DFT results

Compound & Symmetry & Case & Method & Remark & Result \\
\hline
inverse perovskite PbBa$_{3}$O & Pm$\bar{3}$m & r2SCAN structure & HSE06 + Boltzmann transport with a constant mean free path & not checked against measurements; without dispersion, so weakly bound layers or chains may lie too far apart; its Fermi surface is small, so slight doping could change this greatly; it has a gap, or nearly one, in some functional, so may be no metal & transverse ordinary magnetoresistance Δρ/ρ$_{0}$ (three-axis mean, B × mean free path = 100 T·nm) 23 %; transverse ordinary magnetoresistance Δρ/ρ$_{0}$ (three-axis mean, B × mean free path = 1000 T·nm) 590 %; orbital contribution to the longitudinal magnetoresistance at Bλ = 100 T nm, averaged over x, y and z 3.4 %; orbital contribution to the longitudinal magnetoresistance at Bλ = 1000 T nm, averaged over x, y and z 14 % \\
gaseous HNiPr2 & - & name: diisopropylamine & ωB97X-D3(BJ) & - & shortest carbon–hydrogen bond length 1.101 angstrom; largest carbon–hydrogen bond length 1.111 angstrom; carbon–carbon bond length 1.528 angstrom; C-N bond distance 1.465 angstrom; N-H bond distance 1.015 angstrom \\
the Σ37 (743)[-111] symmetric tilt grain boundary in CsCl-type IrAl & - & - & PBEsol & not checked against measurements; may depend on the cell's size & interfacial work of separation 3.76 J/m^2 \\
a-SiO$_{2}$ with an OH site density of 4.1 sites/nm² & - & reaction O-H* + MoCl5 → O-MoCl4* + HCl at a full inhibitor layer of butyl(dimethylamino)dimethylsilane (bound by SiMe2(nBu)(NMe2) + H* → SiC6H15* + C2H7N; 2.1 per nm²), 1.45 nm² cell & r2SCAN+rVV10 & not checked against measurements; from a constrained structure, not a true saddle; one patch of a glass that a learned potential made; the slab has a lower form & transition-state energy relative to the separated reactants 0.50 eV; E$_{TS}$ − E$_{IS}$, with the adsorbed state as initial state (IS) 1.17 eV; transition-state destabilization by the inhibitor (positive if raised), inhibited minus uninhibited surface at their respective best sites 0.91 eV \\